Computed values

## polar orthorhombic (Pca21) HfO2 with Al on 3.12% of the cation sites and Nb on 3.12% of the cation sites, fully relaxed Hf30AlNbO64 supercell, one special quasi-random structure
DFT-PBEsol results
remark: not checked against measurements
a: 5.227 angstrom
cell length b: 5.001 angstrom
unit-cell parameter c: 5.031 angstrom

## sinoite (Si2N2O), C_N-V_N complex, charge -1, spin 1/2, about C1 symmetry, nucleus: Si with 1 O at 1.66 Å, 1 N at 1.75 Å and 1 C at 1.76 Å, 2.99 Å from the atom with the most spin
hybrid DFT (HSE06) results
remark: the isotropic part lacks core polarization
²⁹Si HFC Axx (principal value of smallest magnitude): -240 MHz
²⁹Si principal hyperfine coupling constant (intermediate in magnitude): -244 MHz
silicon-29 hyperfine interaction along the principal axis of strongest coupling: -293 MHz